Computed values

Formula & Symmetry & Case & measured & Method & Remark & γ_surf [J/m²] \\
\hline
ordered BaZr0.75Ti0.25O3 & I4mm & (211) surface plane & - & r²SCAN & - & 1.33 \\
KNa5O6 & Amm2 & (120) surface plane, alternate slab termination & - & r²SCAN & - & 0.57 \\
magnesium antimonide & P2/m & (001) surface plane & - & r²SCAN & - & 0.34 \\
CuSiTa & I4/mmm & (112) surface plane & - & r²SCAN & - & 1.78 \\
Sr4Ga8Ge15 & R3 & (10-14) surface & - & r2SCAN+rVV10 & perhaps lowered by a distortion & 0.98 \\
gallium & Pnnm & (100) surface plane & Ga (Cmce): mean surface energy = 0.77 J/m² (293 K) & GGA-PBEsol & - & 0.42 \\
AlN3Ti4 & P6_3/mmc & (10-12) surface plane & - & r²SCAN & - & 2.16 \\
magnesium selenide & P6_3/mmc & (10-10) surface plane & - & r2SCAN+rVV10 & - & 0.70 \\
Lu2Sc2Te3Se2S2 & P-1 & (01-2) surface & - & r²SCAN & - & 0.31 \\
B2C4ClF27OSSi & P1 & (1-21) surface plane & - & r2SCAN+D4 & - & 0.06 \\
orthorhombic perovskite CaO3V & - & (121) surface plane & - & r²SCAN & - & 1.10 \\
GeOTm & P-3m1 & (10-12) surface plane & - & r²SCAN & - & 1.01 \\
BaBi2O6 & P-31m & (11-22) surface plane & - & r2SCAN+rVV10 & - & 0.91 \\
Zn6Sn3P8 & P-4m2 & (110) surface & - & r²SCAN & - & 0.76 \\
orthorhombic silver indium sulfide & - & (010) surface plane & - & r²SCAN & - & 0.42 \\
Al2As2Sr & P6_3/mmc & (21-30) surface plane & - & r²SCAN & - & 0.81 \\
Se4TlY & I4/mcm & (001) surface plane & - & r2SCAN+rVV10 & - & 0.29 \\
CuNi3O6 & Cmmm & (110) surface plane & - & r²SCAN & - & 1.18 \\
GaHf2SbO8 & Immm & (010) surface & - & r²SCAN & - & 1.27 \\
BBe2LiO4 & Pmn2_1 & (110) surface plane & - & r²SCAN & - & 1.17 \\
Hg6Pr & P4/mmm & (100) surface plane & - & r²SCAN & - & 0.50 \\
ordered HgGeAs0.5P1.5 & C2 & (10-1) surface plane & - & r²SCAN & - & 0.59 \\
Cs2MgPbTe4 & Fddd & (011) surface plane & - & r2SCAN+rVV10 & - & 0.16 \\
Ba8In8O19 & Cm & (001) surface plane & - & r²SCAN & may be polar & 1.03 \\
Nb4As3N & P63/mmc & (11-21) surface & - & r²SCAN & - & 1.93 \\
LiPdRhSb & P4/nmm & (113) surface plane & - & r²SCAN & - & 1.02 \\
ordered Cd0.25Zn0.75Se & P2_1 & (10-3) surface plane & - & r2SCAN+rVV10 & - & 0.48 \\
Ba3MgTe2S3 & P63/m & (10-11) surface & - & r2SCAN+rVV10 & perhaps lowered by a distortion & 0.44 \\
ordered Na0.5Li1.5BeF4 & Ima2 & (211) surface plane & - & r²SCAN & - & 0.35 \\
ordered CsHg0.75Zn0.25In0.5Al0.5Te3 & C2 & (110) surface plane & - & r²SCAN & - & 0.23 \\
ordered Cd0.5Zn0.5P2 & Pc & (111) surface plane & - & r²SCAN & may be polar & 0.74 \\
ordered RbGa0.5Al0.5Sn2 & P2_1 & (10-2) surface plane & - & r²SCAN & - & 0.51 \\